CoIrZr6 in I4/mmm, No. 139 | MACE-MPA-0 (machine-learned potential) | lowest zone-center optical phonon frequency (negative if imaginary): 68.61 1/cm
xenon(II) chloride in I4/mmm, No. 139 | r2SCAN+D4 | lowest zone-center optical phonon frequency (negative if imaginary): 57.09 1/cm | average electronic part of the relative permittivity: 2.367 | long-wavelength index of refraction (isotropic average): 1.539 | linear birefringence (e-ray index minus o-ray index): 0.372
PdZrMg in P-62m, No. 189 | PBEsol | lowest zone-center optical phonon frequency (negative if imaginary): 92.16 1/cm
La2Cs2TeSe3 in P3m1, No. 156 | optPBE-vdW | lowest zone-center optical phonon frequency (negative if imaginary): 29.89 1/cm